{"compound": "gaseous AlCl3(NHMe2)⁺", "system": "doublet, in loosely held pieces, cation of: trichloro(dimethylamine)aluminium", "method": "ωB97X-D3(BJ)", "minimum internuclear distance r_min(Al–Cl) [angstrom]": 2.036, "distance between Al and N [angstrom]": 4.122}
{"compound": "gaseous AlCl3(PH3)⁺", "system": "doublet, in loosely held pieces, cation of: trichloro(phosphine)aluminium", "method": "ωB97X-D3(BJ)", "remark": "DFT may falsely share the charge between the ion's pieces", "minimum internuclear distance r_min(Al–Cl) [angstrom]": 2.027, "distance between Al and P [angstrom]": 3.611}